Computed values

1. a-In17.7Sn11.3Ga5.7Al3O62.3: r2SCAN+rVV10 (remark: a learned potential made the glass) density (d) 6.335 g/cm^3, Young's modulus 118 GPa, mean coordination of the cations 5.48, average bond length 2.074 Å, formation energy -1.91 eV atom⁻¹
2. a-Sn21.3Ga9.4Ge4.2O65.1: DFT (r2SCAN) (remark: a learned potential made the glass) DC dielectric constant 13.5
3. a-GeSiSeS (atomic ratio Ge:Si:Se:S = 13.5:20:47.2:19.3): hybrid DFT (HSE06) (remark: a learned potential made the glass) theoretical Eg excluding tail states 2.77 eV
4. amorphous Hf-La-O-N (cation ratio Hf:La = 70:30, N/(N+O) = 0.5): r2SCAN with HSE06's shift (remark: a learned potential made the glass) theoretical Tauc gap 3.24 eV, n(633 nm) 2.449